First-principles data

| crystal | symmetry | case | method | remark | density of states within about 0.2 eV of the Fermi level [states/eV per atom] |
|---|---|---|---|---|---|
| Ni2Te3 | R-3m | at 4.5 GPa | rev-vdW-DF2 | - | 0.554 |
| YTi2Ge4 | Immm | - | r2SCAN+SOC | - | 0.477 |
| Zr2Ti2C3N | R-3m | - | SCAN+rVV10 | - | 0.218 |
| Ir3Si | I4/mcm | biaxially strained by -2% in the (110) plane | r²SCAN | doubtful: the average over energy may be far from the value at the Fermi level itself, and can even change the other way | 0.544 |